First-principles data

* bare Ru(0001) slab, H2 adsorbed on a full inhibitor layer of butyltrihydroxysilane (bound by Si(nBu)(OH)3 → SiC4H11O3* + ½ H2; 5.1 per nm²), lateral cell area: 1.57 nm²: r2SCAN+rVV10 nearest-neighbor distance from the molecule's H to surface Ru 1.72 Å, maximum H-H bond elongation in the molecule upon adsorption 19 %, net charge of the adsorbed molecule by Bader charge analysis -0.03 e
* amorphous WO3 with 4.1 OH per nm² (a model of tungsten's native oxide), carrying the product of O-H* + Ru(EtCp)(dmpd) → O-Ru(EtCp)* + Hdmpd, H2 adsorbed, lateral cell area: 1.46 nm²: r2SCAN+rVV10 (remark: one patch of a glass that a learned potential made; the precursor's own reaction is doubtful) nearest-neighbor distance from the molecule's H to surface Ru 1.74 Å, maximum H-H bond elongation in the molecule upon adsorption 16 %, net charge of the adsorbed molecule by Bader charge analysis -0.02 e